Formula & Space group & System & Method & Remark & Result \\
\hline
CuPt-ordered In0.5Ga0.5Sb & R3m, no. 160 & under biaxial strain of -1.5% in the (0001) plane & DFT-PBEsol & - & ΔE vs. the undeformed cell 4.566 meV atom⁻¹; average in-plane normal stress (+ tensile, − compressive) -1.541 GPa \\
A-type lutetium(III) oxide & - & under biaxial strain of +1.5% in the (0001) plane & LAK & - & ΔE vs. the undeformed cell 3.604 meV atom⁻¹; average in-plane normal stress (+ tensile, − compressive) 4.436 GPa \\
EuAg5 & P6/mmm & -0.5% biaxial strain in the (0001) plane & PET-OMat-S (machine-learned potential) & - & ΔE vs. the undeformed cell 0.321 meV atom⁻¹; average in-plane normal stress (+ tensile, − compressive) -0.470 GPa \\
alpha-quartz silicon dioxide & P3121, no. 152 & -3% biaxial strain in (0001), no Poisson relaxation & PET-OMat-S (machine-learned potential) & - & ΔE vs. the undeformed cell 7.645 meV atom⁻¹; average in-plane normal stress (+ tensile, − compressive) -3.172 GPa \\
IrCoNi2Si4 & Pm & +3% biaxial strain in the (001) plane & GFN1-xTB (tight binding) & doubtful: it relaxed to a cell whose proportions differ from the given one's by over 8% & ΔE vs. the undeformed cell 14.24 meV atom⁻¹; average in-plane normal stress (+ tensile, − compressive) 5.192 GPa \\
GeSi4 & R-3m & -0.75% uniaxial strain along [1-100] & DFT-PBE & - & ΔE vs. the undeformed cell 0.548 meV atom⁻¹; uniaxial stress (+ tensile, − compressive) -1.124 GPa \\
FePtNi6 & P4/mmm, no. 123 & +3% uniaxial strain parallel to [100] & EAM (force field) & - & ΔE vs. the undeformed cell 3.619 meV atom⁻¹; uniaxial stress (+ tensile, − compressive) 3.546 GPa \\
Ga3AsSb2 & Imm2 & -2.4% uniaxial strain along [100] & PET-OMAD-S (machine-learned potential) & - & ΔE vs. the undeformed cell 3.795 meV atom⁻¹; uniaxial stress (+ tensile, − compressive) -1.965 GPa \\
ordered Zr0.5Ti0.5O2 & Pmn21, no. 31 & under biaxial strain of +2% in the (001) plane & rigid-ion Morse (force field) & - & ΔE vs. the undeformed cell 5.631 meV atom⁻¹; average in-plane normal stress (+ tensile, − compressive) 2.322 GPa \\
vacancy-ordered double perovskite Cs2PbCl6 & Fm-3m & +2.25% uniaxial strain along [111], other dimensions held & MACE-MPA-0 (machine-learned potential) & - & ΔE vs. the undeformed cell 0.838 meV atom⁻¹; uniaxial stress (+ tensile, − compressive) 0.327 GPa \\
Sc4InN5 & C2/m & +2% uniaxial strain along [100] & DFT-PBE & - & ΔE vs. the undeformed cell 4.989 meV atom⁻¹; uniaxial stress (+ tensile, − compressive) 6.732 GPa \\
WMo3C4 & Imm2 & +1.5% shear strain between [001] and [010] & PET-MAD-S 1.6 (machine-learned potential) & - & ΔE vs. the undeformed cell 0.908 meV atom⁻¹; shear stress τ 2.099 GPa \\
ordered Hf0.25Zr0.5Ti0.25O2 & C222, no. 21 & under biaxial strain of +3.6% in the (001) plane & SevenNet-0 (machine-learned potential) & - & ΔE vs. the undeformed cell 19.62 meV atom⁻¹; average in-plane normal stress (+ tensile, − compressive) 6.318 GPa \\
Na2PdC2 & P-3m1 & +1% biaxial strain in the (0001) plane & PET-OMat-S (machine-learned potential) & - & ΔE vs. the undeformed cell 0.769 meV atom⁻¹; average in-plane normal stress (+ tensile, − compressive) 0.638 GPa \\
KO3Cl & Pnma, no. 62 & applied [001]–[100] shear of +4.5% & DFT (LDA) & - & ΔE vs. the undeformed cell 0.809 meV atom⁻¹; shear stress τ 0.378 GPa \\
C & - & sheet, +4% uniaxial strain in its plane, at right angles to a shortest lattice vector, other dimensions held & AM05 & - & ΔE vs. the undeformed cell 43.11 meV atom⁻¹; in-plane uniaxial stress (+ tensile, − compressive) 12.89 N/m \\
InGaAlN3 & Cm, no. 8 & +3% strain along the [100] axis, no transverse cell relaxation & DFT-PBE & - & ΔE vs. the undeformed cell 9.160 meV atom⁻¹; uniaxial stress (+ tensile, − compressive) 7.733 GPa \\
hexagonal BaTiO3 & P63/mmc & +1% uniaxial strain along [1-100] & DFT-r2SCAN & - & ΔE vs. the undeformed cell 0.964 meV atom⁻¹; uniaxial stress (+ tensile, − compressive) 2.315 GPa \\
24R-carborundum & - & +1.5% biaxial strain in (0001), no Poisson relaxation & MACE-MPA-0 (machine-learned potential) & - & ΔE vs. the undeformed cell 8.529 meV atom⁻¹; average in-plane normal stress (+ tensile, − compressive) 8.400 GPa \\
ordered GaSe0.25S0.75 & P3m1, no. 156 & +3.6% biaxial strain in (0001), no Poisson relaxation & PBE+D3(BJ) & doubtful & ΔE vs. the undeformed cell 21.17 meV atom⁻¹ \\
CaCdGeP2 & P63mc & +1% uniaxial strain along [11-20] & DFT-PBEsol & - & ΔE vs. the undeformed cell 0.283 meV atom⁻¹; uniaxial stress (+ tensile, − compressive) 0.511 GPa \\
RuCo2Ni2Si10 & R-3m, no. 166 & +2% biaxial strain in (0001), no Poisson relaxation & SevenNet-l3i5 (machine-learned potential) & - & ΔE vs. the undeformed cell 10.63 meV atom⁻¹; average in-plane normal stress (+ tensile, − compressive) 5.953 GPa \\
RuCo2NiSi8 & C2/m, no. 12 & +2% biaxial strain in (100), no Poisson relaxation & PET-OMat-S (machine-learned potential) & - & ΔE vs. the undeformed cell 11.59 meV atom⁻¹; average in-plane normal stress (+ tensile, − compressive) 6.618 GPa \\
rhombohedral Bi & R-3m & +3% uniaxial strain along [1-100] & MACE-MPA-0 (machine-learned potential) & doubtful: it relaxed to a cell whose proportions differ from the given one's by over 8% & ΔE vs. the undeformed cell 1.792 meV atom⁻¹; uniaxial stress (+ tensile, − compressive) 0.382 GPa \\